| Formula | Space group | Functional | Bulk modulus [GPa] |
|---|---|---|---|
| Pd1 Pt1 | P$\bar{6}$m2 | DFT (r2SCAN) | 226 |
| As1 Ca1 Cl1 Hg1 | R$\bar{3}$m | rVV10 | 42 |
| ordered NiZr$_{0.5}$Ti$_{0.5}$O$_{3}$ | R3 | PET-OMat-S (machine-learned potential) | 160 |
| Bi2 S2 Se1 | R$\bar{3}$m | rev-vdW-DF2 | 40 |
| Al2 C4 Mo3 V3 | P$\bar{3}$m1 | PET-OMat-S (machine-learned potential) | 199 |
| BaCo2Si2 | I4/mmm | DFT-PBEsol | 78 |
| Cd1 Pb3 S1 Se2 Te1 | Cm | PET-OMAD-S (machine-learned potential) | 26 |
| Au1 Br2 Cl1 Na4 | P2/m | DFT-PBEsol | 22 |
| Al6 Sc1 Ti1 | Fm$\bar{3}$m | DFT (r2SCAN) | 105 |
| Ba2 Bi2 O2 Se3 | C2/m | MACE-MPA-0 (machine-learned potential) | 37 |
| Ag2 Ba1 Sn3 | P6/mmm | DFT (r2SCAN) | 52 |
| YPd6Ga | P4/mmm | MACE-MPA-0 (machine-learned potential) | 132 |
| Co2AlGe2 | P-3m1 | PET-OMat-S (machine-learned potential) | 141 |
| As2 Ba1 | P2$_{1}$/m | DFT-PBEsol | 39 |
| Al3 As3 B1 Sb1 | P3m1 | DFT-PBEsol | 71 |
| Ga1 O2 V1 | R$\bar{3}$m | DFT-PBEsol | 100 |